Computed values

Crystal; Symmetry; Theory; Result
FeSeO4·H2O; C2/c; r2SCAN+U; "field gradient Vzz (Fe) 17.5 ×10²¹ V/m²; field gradient's asymmetry (Fe) 0.27; field gradient Vzz (H) 3.27 ×10²¹ V/m²; field gradient's asymmetry (H) 0.09; quadrupole coupling size (H) 0.226 MHz; highest NQR line (H) 0.175 MHz"
Mn2Sb3Te; Pm; r²SCAN; "field gradient Vzz (Te) 25.9 ×10²¹ V/m²; field gradient's asymmetry (Te) 0.32"
HfCoSi; Cmcm; r²SCAN; "field gradient Vzz (Hf) -3.98 ×10²¹ V/m²; field gradient's asymmetry (Hf) 0.29; quadrupole coupling size (Hf) 324 MHz; highest NQR line (Hf) 68.9 MHz; field gradient Vzz (Co) 3.19 ×10²¹ V/m²; field gradient's asymmetry (Co) 0.27"
Nb2Ni9Al; P4/mmm; r²SCAN; "field gradient Vzz (Nb) 1.02 ×10²¹ V/m²; field gradient's asymmetry (Nb) 0.00; quadrupole coupling size (Nb) 7.88 MHz; highest NQR line (Nb) 1.31 MHz; field gradient Vzz (Al) -0.02 ×10²¹ V/m²"
RaPb5Br12; C2/m; r2SCAN+rVV10; "field gradient Vzz (Ra) 11.0 ×10²¹ V/m²; field gradient's asymmetry (Ra) 0.02"
NaBi2Sb3O11; Pn-3; r²SCAN; "field gradient Vzz (Na) -0.70 ×10²¹ V/m²; field gradient's asymmetry (Na) 0.00; quadrupole coupling size (Na) 1.75 MHz; highest NQR line (Na) 0.875 MHz; field gradient Vzz (Bi) -72.2 ×10²¹ V/m²; field gradient's asymmetry (Bi) 0.00"
C16H11CdIN2O; P-1; r2SCAN+rVV10; "field gradient Vzz (I) 40.1 ×10²¹ V/m²; field gradient's asymmetry (I) 0.16; quadrupole coupling size (I) 666 MHz; highest NQR line (I) 199 MHz"
CsCuScF6; Imma; r2SCAN+U; "field gradient Vzz (Cs) 2.39 ×10²¹ V/m²; field gradient's asymmetry (Cs) 0.49; quadrupole coupling size (Cs) 0.199 MHz; highest NQR line (Cs) 0.041 MHz; field gradient Vzz (Cu) 29.6 ×10²¹ V/m²; field gradient's asymmetry (Cu) 0.04"
YAuGe; P6_3mc; r²SCAN; "field gradient Vzz (Y) 0.17 ×10²¹ V/m²; field gradient's asymmetry (Y) 0.00; field gradient Vzz (Ge) 3.21 ×10²¹ V/m²; field gradient's asymmetry (Ge) 0.00; quadrupole coupling size (Ge) 15.2 MHz; highest NQR line (Ge) 2.53 MHz"
MnGaAlSe4; I-4; r2SCAN+rVV10; "field gradient Vzz (Mn) 1.43 ×10²¹ V/m²; field gradient's asymmetry (Mn) 0.00; quadrupole coupling size (Mn) 11.4 MHz; highest NQR line (Mn) 3.42 MHz; field gradient Vzz (Ga) 0.63 ×10²¹ V/m²; field gradient's asymmetry (Ga) 0.01"
La4Fe3In16; P4/mmm; r²SCAN; "field gradient Vzz (La) -2.46 ×10²¹ V/m²; field gradient's asymmetry (La) 0.95; quadrupole coupling size (La) 12.3 MHz; highest NQR line (La) 2.37 MHz"
LaRh4In; F-43m; r²SCAN; "field gradient Vzz (La) 0.00 ×10²¹ V/m²; field gradient Vzz (Rh) -1.10 ×10²¹ V/m²; field gradient's asymmetry (Rh) 0.00; field gradient Vzz (In) 0.00 ×10²¹ V/m²"